DFT results

Formula  Space group  Case  Functional  Remark  Electron affinity [eV]
Cd2SeTe (100) surface  No. 129  4.2 Å thick film  HSE06  doubtful: this k-mesh is coarse for a metal  3.84